Calculated properties

BaCa3Pt (Pm-3m) by r2SCAN → colour CIELAB (L*) 74, colour CIELAB (a*) 10, colour CIELAB (b*) 1, colour CIELAB (C*) 10